second transition state in the aqueous cleavage of the B-N bond of B(OH)2-NHBH2 (a cluster model of boron nitride) by H3PO4, 3 further explicit waters, etchant at 1 mol/L, associative path; at this point: H transfer by ωB97M-V/SMD//B3LYP-D4 → B-N WBO (bond to leaving group) 0.78, net atomic charge of the boron centre from intrinsic atomic orbitals 0.85 e, leaving-nitrogen IAO charge -0.83 e